With RPBE, we obtain for the (100) surface of LaIr2 in Fd-3m (slab: large) a N adsorption energy (RPBE) of -0.89 eV, an O adsorption energy (RPBE) of -0.78 eV and a RPBE adsorption energy difference E_ads(N) − E_ads(O) of -0.11 eV.

Calculations on ThN2 in C2/m with r²SCAN yield a site magnetic moment (max.) of 0.24 μ_B, a magnetization of 0.00 T and an energy by which FM order is favored over the best competing order of -74 meV per magnetic atom.

Calculations on an interstitial Li atom in VNb9O25 in I-4, #82 with r²SCAN yield a volume change on inserting one Li atom of 5.0 Å³ and a net cell magnetic moment change ΔM for one added Li atom of 0.00 μ_B.

With r2SCAN+rVV10, we obtain for a rhodium dioxide(101) slab in Pnma, #62 a surface energy per unit area of 1.12 J/m^2.

Calculations on an orthorhombic Ni4B3(013) slab (ISPIN = 1) with GGA-PBEsol yield an electron work function of 5.21 eV.

Calculations on zinc diiodide in P-3m1, #164 with r2SCAN+rVV10 yield an average volume per atom of 31.8 Å3/atom.

With r2SCAN+rVV10, we obtain for a Li2H4TeO6(001) slab in P1, #1 a surface energy per unit area of 0.53 J/m^2.

Calculations on a MoNb3TmS8(0001) slab in P63/mmc, #194 with r²SCAN yield a surface energy per unit area of 0.85 J/m^2.